First-principles data

Q: What does HSE06 ΔSCF on r²SCAN+rVV10 geometries give for a Cl atom (in ClMoO2; bonded to Mo) of the adsorbed product of the step N-H* + MoO2Cl2 → N-MoO2Cl* + HCl on AlN(10-10) fully covered with Al-NH2 and N-H groups (one NH2 per top Al, one H per top N) (1.08 nm⁻² coverage) (remark: not checked against measurements; the product may have lower forms)?
A: The Cl 2p3/2 binding energy minus that of Cl bonded to Mo in gaseous MoO2Cl2 is -3.99 eV.

Q: What does PBEsol ΔSCF on r²SCAN+rVV10 geometries give for a Cl atom (in Cl3OW; bonded to W, and to Ru of the surface) of reacted WOCl4 (split into Cl3OW (on Al and Ru) and Cl (on Al and Ru)) on clean RuAl(110) surface (1.00 nm⁻² coverage) (remark: not checked against measurements; other products may be lower)?
A: The Cl 2p3/2 binding energy plus the adsorbate-free surface's work function minus the 2p3/2 binding energy of Cl bonded to W in gaseous WOCl4 is -2.01 eV.